compound & case & method & remark & quadrupole coupling C_Q of ⁶⁷Zn [MHz] & field-gradient asymmetry η \\
\hline
amorphous In-Ga-Zn oxide (In:Ga:Zn = 1:1:4) & Zn atom (neighbours O at 1.91, 2.02 and 2.03 Å; H at 1.67 Å; nearest metal Zn at 2.86 Å; 1.67 Å from the defect) at an O vacancy holding two H (charge 0; as two H on metals; the missing O was bonded to 1 Ga and 2 Zn; nearest metals Zn at 1.8 Å, Zn at 1.9 Å, Ga at 2.4 Å, Zn at 3.3 Å and Ga at 3.3 Å) & LAK on r2SCAN geometries & such values missed their lab check; a learned potential made the glass & 17.5 & 0.03 \\